DFT results

Compound & Space group & System & Functional & Remark & Result \\
\hline
CdMgS2 & R3m & - & GLLB-SC & - & calculated band-gap energy 3.5 eV \\
Sr2ZrPbO6 & P4mm & - & SevenNet-0 (machine-learned potential) & - & bulk elastic modulus 104 GPa \\
Al3NP2 & P3m1 & +1.5% biaxial strain parallel to (0001) & DFT (r2SCAN) & without LO-TO splitting & highest optical phonon frequency at Γ 691 1/cm \\
HfSSe & P3m1 & - & B3PW91 & - & calculated band-gap energy 1.8 eV \\
Cd4Te3Se & P-43m & +1.8% [001]/[110] shear strain & PET-OMAD-S (machine-learned potential) & - & strain energy 0.631 meV/atom; τ_shear 0.343 GPa \\
LaCu2 & P6/mmm & at 3 GPa & LAK & - & electronic DOS in a window of about ±0.2 eV centered on the Fermi energy 0.567 states/eV per atom; mean carrier speed at the Fermi energy 5.658 10⁵ m/s \\
Pt3CaBaO8 & R3m & - & SevenNet-0 (machine-learned potential) & - & formation energy from the elements -1.3 eV atom⁻¹ \\
Gd2MgGe2 & P4/mbm & (100) biaxial strain, ε∥ = +1%, ε⊥ = 0 & DFT (PBEsol) & - & net magnetization 2.8 μ_B/atom \\
alpha-MnS & Fm-3m & pressurized to 12 GPa & HSEsol & not the ground state & net magnetization 2.4 μ_B/atom \\
Mn2CuAgAs2 & P-4m2 & using the AgCuMn2P2 cell parameters & DFT (PBEsol) & - & electronic DOS in a window of about ±0.2 eV centered on the Fermi energy 0.345 states/eV per atom; maximum local spin moment 2.803 μ_B \\
Sc2LaN3 & P-3m1 & using the YSc2N3 cell parameters & DFT (PBEsol) & - & avg. NN distance rNN 2.265 Å; avg. NN distance at the La site (6 neighbors) 2.465 Å \\
TaWMo2Se8 & Pmm2 & - & r²SCAN+D3(BJ) & - & cell length a 3.342 Å; cell length b 12.92 Å; c-axis length 5.790 Å; crystal density 7.892 g/cm^3; avg. NN distance rNN 2.537 Å; shortest W–neighbor distance in the first coordination shell 2.531 Å \\